DFT results

Calculations on the tin impurity atom on the (111) facet of cobalt metal (Co) in Fm-3m (substitutional Sn in the Co edge row of a close-packed step (type B, triangular microfacet), Sn–Sn spacing 7.3 Å along the step, unreconstructed vicinal (332) with 11.3 Å terraces) with DFT-PBEsol yield a height relative to the unrelaxed step edge of 0.34 Å, a Δx from the unrelaxed step edge (+x towards the lower terrace) of 0.20 Å and a shortest tin-cobalt distance of 2.56 Å. Calculations on Si atom adsorption on the (0001) surface of elemental ruthenium (Ru) in P63/mmc ((01-19) vicinal slab, no reconstruction, alternating A/B steps, avg. terrace width 10.5 Å, coverage: 1 Si per 8.1 Å of step, site: fcc at B step (close-packed, triangular microfacet), Si-Ru bonds: 2 edge + 1 terrace) with DFT-PBEsol yield a height relative to the unrelaxed step edge of 1.74 Å, a Δx from the unrelaxed step edge (+x towards the lower terrace) of -0.76 Å and a shortest silicon-ruthenium distance of 2.37 Å. Calculations on O atom adsorption on the (110) surface of nickel monoaluminide (NiAl) in Pm-3m (unreconstructed, with the step along [1-11], on the vicinal (5 4 -1) surface with terraces 10.5 Å wide, one O per 9.9 Å of step, with O at the step, bonded to 1 Al of the terrace, 1 Ni of the terrace and 1 Ni of the step's foot) with DFT-PBEsol yield a height relative to the unrelaxed step edge of -0.91 Å, a Δx from the unrelaxed step edge (+x towards the lower terrace) of 2.87 Å and a shortest oxygen-aluminum distance of 1.76 Å. Calculations on the solute Pd on the (111) surface of Cu in Fm-3m (unreconstructed, with the B step (close-packed, with a triangular microfacet), on the vicinal (332) surface with terraces 11.7 Å wide, one Pd per 7.6 Å of step, with Pd in place of a step-edge Cu atom) with DFT-PBEsol yield a height relative to the unrelaxed step edge of -0.02 Å, a Δx from the unrelaxed step edge (+x towards the lower terrace) of -0.02 Å and a shortest palladium-copper distance of 2.53 Å.